optB88-vdW//rev-vdW-DF2 predicts that the loss of one H atom from adsorbed C<sub>2</sub>H<sub>4</sub> to the Hf/N-terminated HfN(100) surface, leaving CH<sub>2</sub>CH* and H* (remark: not checked against measurements) has a Δ<sub>r</sub>E for separately adsorbed species of 0.22 eV.

ωB97M-V/SMD//B3LYP-D4 predicts that Si-N bond cleavage in Si(NHSiH<sub>3</sub>)<sub>2</sub>(OH)-NHSiH<sub>3</sub> (silicon nitride cluster model) by HO<sub>2</sub>⁻ in water, O-O bond of HO<sub>2</sub>⁻ retained (3 extra explicit H2O, [etchant] = 1 M, associative pathway) (remark: this method missed its lab check; ωB97M-V's Si-N barriers are far below those from measured etch rates) has a Gibbs free energy barrier at 25 °C (largest rise from the reactants or any preceding minimum) of 54.2 kJ mol⁻¹, a log10 of the pseudo-first-order Eyring rate constant per bond in s⁻¹ at 25 °C and 1 mol/L etchant of 3.3 and a dilute-limit log k at 25 °C (k = second-order Eyring rate constant per bond in M⁻¹ s⁻¹) of 4.6.

HSE06 hybrid DFT gives an interstitial nitrogen atom in tetragonal ordered In<sub>0.5</sub>Al<sub>0.5</sub>P [P-4m2, No. 115] (remark: a lower state may be missing; this method missed its lab check) a highest stable charge state of 1 e and a lowest value of q among the stable charge states of -1 e.

HSE06 on r2SCAN+rVV10 geometries gives Si-doped t-Hf<sub>0.75</sub>Zr<sub>0.25</sub>O<sub>2</sub> (P42/nmc, 3.12% Si on cation sites) (zero pressure, one Hf<sub>23</sub>Zr<sub>8</sub>SiO<sub>64</sub> SQS) (remark: not checked against measurements; the tetragonal cell is distorted, and is tetragonal only on average) a computed bandgap energy (counting any defect levels) of 5.80 eV.

r2SCAN meta-GGA gives a single absorbed water molecule (intact H₂O or 2 OH) in bulk amorphous In-Ga oxide, In:Ga = 1:5 (at a site beside a void where it rests at charge 0 as two hydroxyls, with O bonded to Ga at 1.97 Å, Ga at 2.12 Å, and O bonded to Ga at 1.93 Å, In at 2.17 Å) (remark: a learned potential made the glass; not checked against measurements, and a related check on crystals missed; one site in one model) an E<sub>2OH</sub> − E<sub>molecule</sub> of -0.14 eV.

r2SCAN on HSE06 geometries predicts that C on O's site next to Ti on Hf's site in monoclinic HfO2 [P21/c] (charge -1, spin 1/2, on the O site with 4 Hf at a mean 2.20 Å, about C1 symmetry, nucleus: O with 3 Hf at 2.04 to 2.15 Å, 2.93 Å from the atom with the most spin) (remark: this charge is never the stable one) has a ¹⁷O NQCC of -0.61 MHz and a ∫(ρ↑ − ρ↓) dV over the atom's Voronoi cell of 0.028 electrons.

HSE06 on r2SCAN geometries predicts that CdTe (space group F-43m) doped with 4.5×10²⁰ cm⁻³ As occupying 3.12% of the Te sublattice (neutral dopants in a periodic supercell, lattice constants fixed at the undoped r2SCAN+rVV10 values, without SOC) (remark: not checked against measurements) has a M<sub>rms</sub>·V<sub>cell</sub> for dopant scattering of holes (q = 0.48 Å⁻¹, states 0.18 eV from E<sub>v</sub>) of 80 eV Å³.

HSE06 on r2SCAN geometries gives Co on C's site at the 30° Shockley partial in C [Fd-3m] (Burgers vector 1/6⟨112⟩, line along ⟨110⟩, glide plane (111), core structure: glide set, with its core atoms paired along the line, one defect per 10.1 Å of line) (remark: the same calculation in r2SCAN missed its lab check in Si) a binding energy to the dislocation (positive = attractive) for a mid-gap Fermi level, charge state -1 at the core and 0 in the bulk of 2.68 eV, a dislocation binding energy of the defect with charge +1, positive if attractive of 1.51 eV, a dislocation binding energy of the defect with charge 0, positive if attractive of 2.53 eV, a dislocation binding energy of the defect with charge -1, positive if attractive of 3.30 eV and a dislocation binding energy of the defect with charge -2, positive if attractive of 3.08 eV.

r2SCAN meta-GGA predicts that an O atom (bonded to 3 In and 1 Ga; 3.89 Å from the defect) at interstitial H (charge -1; as a hydroxyl; nearest metals In at 2.3 Å, Zn at 2.3 Å, Zn at 2.6 Å, In at 2.7 Å and In at 2.8 Å) in amorphous In-Ga-Zn oxide (In:Ga:Zn = 3:1:1) (remark: not checked against measurements; a learned potential made the glass; it may ionize in a larger cell; metals trap two of the electrons, and in HSE06 such forms are almost never as stable as charge +1; without the cell's charged background, about 0.2 eV higher per unit of positive charge; with the core hole its sign may differ) has an initial-state O 1s binding energy relative to the average for oxygen in the defect-free film of 0.11 eV and an O 1s binding energy shift in the initial-state approximation, relative to the same atom without the defect of -0.08 eV.

HSE06 on r2SCAN geometries predicts that a Zn atom (bonded to 4 O; 2.52 Å from the defect) at interstitial H (charge -1; as a hydroxyl; nearest metals Ga at 2.5 Å, Zn at 2.5 Å, Zn at 2.5 Å, Zn at 2.6 Å and Ga at 2.7 Å) in a-GaZnO (Ga:Zn = 2:1) (remark: such values missed their lab check; a learned potential made the glass; metals trap two of the electrons; includes a lasting rearrangement of the glass) has an electric quadrupole interaction constant C_Q(⁶⁷Zn) of 22.6 MHz.

PBE0-D3(BJ) on r2SCAN+rVV10 geometries predicts that the reaction P=O + HCl → P(Cl)-OH of one molecule with one P=O bond in Si<sub>28</sub>B<sub>6</sub>P<sub>4</sub>O<sub>75</sub> glass (a borophosphosilicate with Si, B and P in the atomic proportions 14:3:2) (at one 1.46 Å bond picked as typical, with the attacked P bonded to 4 O, and the double bond's O to 1 P) (remark: the glass is a bond-switching model; the molecule splits at another bond first) has a computed product-state energy gap of the cell at the Gamma point of 7.58 eV.

binary-encounter-Bethe (BEB) theory on Hartree-Fock orbitals with an ωB97M-V threshold gives gaseous Si(OMe)3(OiPr) (name: isopropoxytrimethoxysilane) (remark: this method missed its lab check) a maximum total ionisation cross section by electron impact of 23.8 Å².

transition-state theory on r2SCAN+rVV10 predicts that one NH3 molecule in Si<sub>44</sub>O<sub>66</sub> model of amorphous SiOₓ with x = 1.5 (at one cell's bottleneck, in a ring of 7 Si and 5 O atoms, centred 1.57 Å from the nearest atom of the undisturbed glass, closest contact H to O 1.80 Å) (remark: not checked against measurements; the glass is a bond-switching model; for the intact gas, which may also react with the glass; a lower path may be missing; uncertain by an order of magnitude or more; a real film may be far more permeable) has a log10 of that cell's dilute-gas permeability in mol/(m s Pa) at 200 °C of -26.7, a log10 of that cell's dilute-gas permeability in mol/(m s Pa) at 400 °C of -23.6 and a log10 of that cell's dilute-gas permeability in mol/(m s Pa) at 900 °C of -20.3.

r2SCAN meta-GGA gives an O atom (bonded to 2 In, 1 Ga and 1 Zn; 3.59 Å from the defect) at an O vacancy with one H 2.5 Å away (charge -1; as H on metal; the missing O was bonded to 2 In, 1 Ga and 1 Zn; the metals nearest to the vacant site are In at 1.8 Å, In at 1.9 Å, In at 2.7 Å, In at 3.3 Å and Ga at 3.6 Å) in amorphous indium gallium zinc oxide with an atomic ratio of In:Ga:Zn = 5:1:3 (remark: such values missed their lab check; a learned potential made the glass; it may ionize in a larger cell; metals trap two of the electrons, and in HSE06 such forms are almost never as stable as charge +1) a C_Q (e²qQ/h) of ¹⁷O of 2.48 MHz and a η<sub>Q</sub> of 0.26.

r2SCAN meta-GGA gives a carbon–hydrogen defect pair (C<sub>O</sub>–H<sub>i</sub>) in ordered Hf<sub>0.5</sub>Zr<sub>0.5</sub>O<sub>2</sub> [Pc, No. 7] (O site, CN = 2 Hf + 1 Zr, ⟨d⟩ = 2.11 Å, M = 1 μB (q = +2) and 0 μB (q = +1), metastable geometry for q = +1) (remark: it has rearranged away from the named sites; one charge is never the lowest (negative U); this method missed its lab check) a (+/2+) thermodynamic transition level above the valence band edge of 1.63 eV and a (+/2+) thermodynamic transition level below the conduction band edge of 2.83 eV.

r2SCAN on HSE06 geometries predicts that a calcium–calcium defect pair (Ca<sub>Ga</sub>–Ca<sub>Ga</sub>) in hexagonal GaN (q = -1, S = 1/2, approximate Cs symmetry) has a total calcium spin population of 0.05 electrons, a total gallium spin population of -0.02 electrons and a total nitrogen spin population of 0.97 electrons.